Simulation summary

α-quartz SiO2(0001) with 9.7 F per nm², etch step (*O)2SiF2 + HF(g) + HF(g) → (*O)SiF3 + *OH + HF(g) (HF breaking the Si-O back bond, with a second HF as the proton's relay), 1.44 nm² cell by r²SCAN+rVV10 -> new Si-F bond length in the product 1.56 Å, new O-H bond length in the product 0.96 Å
reaction PhEt* + O* → cyclo[C(CHCH3)CHCHCHCHCH]* + OH* on Ru(10-11), PhEt: ethylbenzene by optB88-vdW//rev-vdW-DF2 (remark: the same calculation in rev-vdW-DF2 missed its lab check) -> transition-state energy relative to the separately adsorbed reactants 1.32 eV
free-standing HfO2 slab (parent phase: monoclinic P21/c, orientation: (-111), cation layers: 6), Hf-site Dy doping in the second metal layer, 2 Dy and 1 vacant O site per 44 Å² of film, uncapped by one-shot HSE06 on r²SCAN+rVV10 orbitals and geometries (remark: the same calculation in r2SCAN+rVV10 missed its lab check) -> segregation energy from the film's middle (negative if favorable) -0.314 eV per Dy
platinum silicide (space group Pnma, no. 62), freestanding [100]-oriented nanowire, 0.64 nm in diameter,, wire stoichiometry Pt6Si6, 12 atoms in the 1D unit cell by r²SCAN -> fraction of bulk bonds broken in the ideal cut (bond cutoff 2.9 Å) 33 %, fraction of undercoordinated atoms in the ideal bulk-cut structure 92 %
HCl on a fluorinated bixbyite In2O3(111) slab with 10.1 surface F per nm², undissociated, 0.56 molecules/nm² by RPBE-D3//r²SCAN+rVV10 (remark: not checked against measurements; one of several forms of this termination; at best metastable, as a reacted form is lower in r2SCAN+rVV10) -> adsorption energy, defined as E(adsorbate/surface) − E(surface) − E(free adsorbate) -0.32 eV
Al5Mo (space group R-3c, no. 167), molybdenum self-interstitial by RPBE + dilute-defect thermodynamics (remark: not checked against measurements; a host atom left its site as it relaxed; may depend on the cell's size) -> effective defect formation energy in the stoichiometric compound at low temperature 5.99 eV
gaseous SOCl, name: chlorooxosulfur by ωB97M-V without VV10//ωB97X-D3(BJ) (remark: not checked against measurements) -> electronic contribution to the mean static polarizability 5.97 Å3
F* on Rh(111) with 4.0 pre-adsorbed I* per nm², cell cross-section 1.01 nm^2 by optB88-vdW//rev-vdW-DF2 (remark: the same calculation in rev-vdW-DF2 missed its lab check on clean surfaces) -> energy of adsorption (negative = exothermic) -3.79 eV, E_ads − E_ads(clean surface), positive if weaker -0.05 eV
silicon-I, cobalt interstitial complexed with substitutional germanium, charge +1, spin 1, about C2v symmetry, nucleus: Ge with 4 Si at 2.39 to 2.43 Å and 1 Co at 2.77 Å, part of the defect, 2.77 Å from the atom with the most spin by r²SCAN on HSE06 geometries (remark: the isotropic part lacks core polarization) -> a_iso(⁷³Ge) -3.79 MHz, ⁷³Ge anisotropic hf coupling A_aniso (A∥ = A_iso + 2A_aniso) 0.35 MHz
clean Mo(110), O atom (in OH; bonded to H, and to 3 Mo of the surface; one of 2 alike) of reacted H2O2 (split into 2 × OH (on Mo)), areal coverage of 0.89 per square nanometer by r²SCAN on r²SCAN+rVV10 geometries (remark: other products may be lower) -> ground-state Bader charge of O -1.33 e, net Bader charge of the core-ionized oxygen atom, core-hole charge included -0.95 e, Bader electron gain ΔN of the adsorbate in response to core ionization (overestimates the transferred charge) 0.46
gas-phase reaction Mo(OEt)4 → Mo(OH)(OEt)3 + C2H4 by transition-state theory on PBE0-D3(BJ) (remark: not checked against measurements) -> log10 of the high-pressure-limit rate constant in s⁻¹ at 200 °C -14.1, log10 of the high-pressure-limit rate constant in s⁻¹ at 300 °C -9.2, log10 of the high-pressure-limit rate constant in s⁻¹ at 400 °C -5.8
porous carbon-doped oxide (SiCOH) with a methyl-to-silicon ratio of 2:3 (Si27C18O45H54 supercell), reaction Si-CH3 + NH3 → Si-NH2 + CH4 of one molecule with one Si-CH3 bond, at one 1.84 Å Si–C linkage selected for a low-energy saddle point, target Si bonded to 3 O and 1 C, leaving C to 3 H and 1 Si, with Si–C–X angles of 109°, 112° and 112° by r²SCAN+rVV10 (remark: barely checked against measurements; the glass is a bond-switching model; probably about 0.2 eV too low, to judge by coupled cluster on molecules) -> ETS (vs. free gas + empty glass) 1.94 eV, energy barrier relative to the most stable pre-reaction complex at the bond 2.23 eV